Computed values

- a regular As-As bond with added 2 F near the interface of Al2O3 on As-terminated In0.5Ga0.5As(001), 1.2 Å into the In0.5Ga0.5As from interface 1, the upper As-terminated (001) face of In0.5Ga0.5As against Al2O3: HISS (remark: one site in one model; shallow levels aren't counted; the passivant doesn't stay bonded at the defect; the defect moves or rebonds away from this site; includes a wider rearrangement of the stack) stable charge state q for E_F anywhere in the In0.5Ga0.5As band gap 0.00 e